Simulation summary

harmonic transition-state theory on optB88-vdW//rev-vdW-DF2 predicts that the reaction SiH3CH3* → SiH2CH3* + H* on Si-terminated TaSi2(10-12) precovered with 9.2 Cl per nm² (1.53 nm² cell) (remark: the same calculation in rev-vdW-DF2 missed its lab check on clean surfaces' barriers; the surface itself rearranges; the layer has a lower arrangement that the search missed; the layer rearranges into a higher form than its reference, and a lower one may exist; may include a further rebuilding of the surface; the layer is metastable) has a log10 k_fwd (s⁻¹) at 200 °C of -1.3, a log10 k_fwd (s⁻¹) at 300 °C of 0.7 and a log10 k_fwd (s⁻¹) at 400 °C of 2.1.
harmonic transition-state theory on r2SCAN+rVV10//rev-vdW-DF2 predicts that formation of cyclo[C(CHO)CHCHCHCH]* and H* from cyclo[C(CH2O)CHCHCHCH]* on the Ir(100) facet (remark: the same calculation in rev-vdW-DF2 missed its lab check on barriers) has a log10 k_fwd (s⁻¹) at 200 °C of 7.0, a log10 k_fwd (s⁻¹) at 300 °C of 8.1, a log10 k_fwd (s⁻¹) at 400 °C of 8.9 and a base-10 logarithm of the per-site reverse rate constant in s⁻¹ at 300 °C and unit coverages of 5.3.
harmonic transition-state theory on RPBE//rev-vdW-DF2 gives the reaction cyclo[CH(SiCl)CHCHCHCH]* → (Cp)* + SiCl* on Si-terminated Mo5Si3(110) a log10 k_fwd (s⁻¹) at 200 °C of 4.4, a log10 k_fwd (s⁻¹) at 300 °C of 6.0, a log10 k_fwd (s⁻¹) at 400 °C of 7.1 and a base-10 logarithm of the per-site reverse rate constant in s⁻¹ at 300 °C and unit coverages of 9.0.
harmonic transition-state theory on optB88-vdW//rev-vdW-DF2 gives Si2H6(ads) → SiH3SiH2(ads) + H(ads) on Mo(321) at a F precoverage of 10.8 nm⁻² (in-plane cell area 1.11 nm²) (remark: the same calculation in rev-vdW-DF2 missed its lab check on clean surfaces' barriers; an adsorbate has partly split; an adsorbed state may be short-lived; it may split as it lands; the saddle is mainly another motion than the bond's breaking) a log10 k_fwd (s⁻¹) at 200 °C of 12.3, a log10 k_fwd (s⁻¹) at 300 °C of 12.5 and a log10 k_fwd (s⁻¹) at 400 °C of 12.7.
harmonic transition-state theory on rev-vdW-DF2 gives CCHCHCCHC* → CCHCHC* + CHC* on CO/Rh(111) (CO precoverage = 4.0 nm⁻²) (in-plane cell area 1.01 nm²) (remark: this method missed its lab check on clean surfaces' barriers) a log10 k_fwd (s⁻¹) at 200 °C of -0.6, a log10 k_fwd (s⁻¹) at 300 °C of 1.9, a log10 k_fwd (s⁻¹) at 400 °C of 3.7 and a base-10 logarithm of the per-site reverse rate constant in s⁻¹ at 300 °C and unit coverages of 3.2.
harmonic transition-state theory on optB88-vdW//rev-vdW-DF2 gives the reaction Ru(EtCp)(dmpd)* → Ru(dmpd)* + (EtCp)* on Ru(10-15) precovered with 1.2 (EtCp) per nm² (1.69 nm² cell, dmpd: 2,4-dimethylpentadienyl) (remark: the same calculation in rev-vdW-DF2 missed its lab check on clean surfaces' barriers; the barrier may be far too high, as the path may not begin at the reactant's lowest pose; the saddle is mainly another motion than the bond's breaking; may be too fast, as any rise to the separated fragments isn't counted) a log10 k_fwd (s⁻¹) at 200 °C of 0.1, a log10 k_fwd (s⁻¹) at 300 °C of 2.0, a log10 k_fwd (s⁻¹) at 400 °C of 3.4 and a log10(reaction probability per collision from the gas) at 300 °C, site blocking by the layer ignored of 0.0.
harmonic transition-state theory on rev-vdW-DF2 predicts that the surface reaction SiH2I2* → SiH2I* + I* on silicon-terminated CoSi2(111) precovered with 0.7 iPr-dad/nm² (1.49 nm² cell, iPr-dad: 1,4-diisopropyl-1,4-diazabutadiene) (remark: this method missed its lab check on clean surfaces' barriers; DFT didn't follow the whole path) has a log10 k_fwd (s⁻¹) at 200 °C of 6.4, a log10 k_fwd (s⁻¹) at 300 °C of 7.4, a log10 k_fwd (s⁻¹) at 400 °C of 8.2, a base-10 logarithm of the per-site reverse rate constant in s⁻¹ at 300 °C and unit coverages of -5.4 and a log10(reaction probability per collision from the gas) at 300 °C, site blocking by the layer ignored of -3.9.
harmonic transition-state theory on RPBE//rev-vdW-DF2 predicts that the reaction Cu(CH3C(O)CHC(CH2)O)(P(CH3)3)* → Cu(P(CH3)3)* + CH3C(O)CHC(CH2)O* on Al/Cu-terminated θ-CuAl2(101) (remark: the saddle has no imaginary mode on a rigid slab; DFT didn't follow the whole path; an earlier saddle may be higher) has a log10 k_fwd (s⁻¹) at 200 °C of 13.0, a log10 k_fwd (s⁻¹) at 300 °C of 13.1, a log10 k_fwd (s⁻¹) at 400 °C of 13.1 and a base-10 logarithm of the per-site reverse rate constant in s⁻¹ at 300 °C and unit coverages of 5.6.
harmonic transition-state theory on rev-vdW-DF2 gives the reaction Al(N(CH3)2)3* → Al(N(CH3)2)2* + N(CH3)2* on Al-terminated RuAl(100) precovered with 14.9 Al per nm² (1.61 nm² cell) (remark: this method missed its lab check on clean surfaces' barriers; the surface itself rearranges; the layer is metastable; may be too fast, as any rise to the separated fragments isn't counted) a log10 k_fwd (s⁻¹) at 200 °C of 4.4, a log10 k_fwd (s⁻¹) at 300 °C of 6.0 and a log10 k_fwd (s⁻¹) at 400 °C of 7.1.
harmonic transition-state theory on r2SCAN+rVV10//rev-vdW-DF2 gives *Al(CH3)2Cl → *Al(CH3)Cl + *CH3 on NiAl(110) (Al/Ni-terminated, Ni precoverage 22.4 nm⁻²) (in-plane cell area 0.94 nm²) (remark: the same calculation in rev-vdW-DF2 missed its lab check on clean surfaces' barriers; the surface itself rearranges; may include the slab's own magnetism; the program warned about an electronic state; the layer rearranges into a higher form than its reference, and a lower one may exist; may be too fast, as any rise to the separated fragments isn't counted) a log10 k_fwd (s⁻¹) at 200 °C of 11.6, a log10 k_fwd (s⁻¹) at 300 °C of 11.8 and a log10 k_fwd (s⁻¹) at 400 °C of 11.9.
harmonic transition-state theory on r2SCAN+rVV10//rev-vdW-DF2 gives the reaction NiI* → Ni* + I* on Ni/Si-terminated NiSi(010) (axes b < a < c) (remark: the same calculation in rev-vdW-DF2 missed its lab check on barriers) a log10 k_fwd (s⁻¹) at 200 °C of 9.4, a log10 k_fwd (s⁻¹) at 300 °C of 9.9, a log10 k_fwd (s⁻¹) at 400 °C of 10.3 and a base-10 logarithm of the per-site reverse rate constant in s⁻¹ at 300 °C and unit coverages of 11.0.
harmonic transition-state theory on r2SCAN+rVV10//rev-vdW-DF2 gives the elementary step Hf(NH)F3* → HfF3* + NH* on HfN(100) with mixed Hf/N termination (remark: the same calculation in rev-vdW-DF2 missed its lab check on barriers) a log10 k_fwd (s⁻¹) at 200 °C of -12.2, a log10 k_fwd (s⁻¹) at 300 °C of -7.6, a log10 k_fwd (s⁻¹) at 400 °C of -4.4 and a base-10 logarithm of the per-site reverse rate constant in s⁻¹ at 300 °C and unit coverages of 7.8.
harmonic transition-state theory on RPBE//rev-vdW-DF2 predicts that the reaction CH2C* → CH2* + C* on Al/Cu-terminated η2-CuAl(001) (axes b < c < a) has a log10 k_fwd (s⁻¹) at 200 °C of -9.2, a log10 k_fwd (s⁻¹) at 300 °C of -5.4, a log10 k_fwd (s⁻¹) at 400 °C of -2.7 and a base-10 logarithm of the per-site reverse rate constant in s⁻¹ at 300 °C and unit coverages of -2.0.
harmonic transition-state theory on optB88-vdW//rev-vdW-DF2 gives the reaction Cu(P(CH3)3)(Cp)* → Cu(P(CH3)3)* + (Cp)* on Cu(111) (remark: the same calculation in rev-vdW-DF2 missed its lab check on barriers; no saddle, as the path falls straight to the products) a log10 k_fwd (s⁻¹) at 200 °C of 11.0, a log10 k_fwd (s⁻¹) at 300 °C of 11.2, a log10 k_fwd (s⁻¹) at 400 °C of 11.3, a base-10 logarithm of the per-site reverse rate constant in s⁻¹ at 300 °C and unit coverages of 9.6 and a log10 of the reaction probability per incident gas molecule at 300 °C of 0.0.
harmonic transition-state theory on optB88-vdW//rev-vdW-DF2 predicts that the fragmentation of adsorbed SiH2I2 into adsorbed SiHI2 and one hydrogen adatom on the Si-terminated (111) face of C54 TiSi2 precovered with iodine at an areal density of 5.9 atoms/nm² (in-plane cell area 1.36 nm²) (remark: the same calculation in rev-vdW-DF2 missed its lab check on clean surfaces' barriers; the layer has a lower arrangement that the search missed; the surface itself rearranges; only an estimate, as no saddle converged) has a log10 k_fwd (s⁻¹) at 200 °C of -2.4, a log10 k_fwd (s⁻¹) at 300 °C of 0.1, a log10 k_fwd (s⁻¹) at 400 °C of 1.9 and a log10(reaction probability per collision from the gas) at 300 °C, site blocking by the layer ignored of -11.3.
harmonic transition-state theory on rev-vdW-DF2 predicts that dissociation of adsorbed cyclo[C(CH3)(SiCl)CHCHCHCH] into adsorbed cyclo[C(CH3)(Si)CHCHCHCH] and adsorbed Cl on the Si-terminated ZrSi2(021) slab (axis convention c < a < b) (remark: this method missed its lab check on barriers) has a log10 k_fwd (s⁻¹) at 200 °C of 9.8, a log10 k_fwd (s⁻¹) at 300 °C of 10.5, a log10 k_fwd (s⁻¹) at 400 °C of 11.0 and a base-10 logarithm of the per-site reverse rate constant in s⁻¹ at 300 °C and unit coverages of 1.8.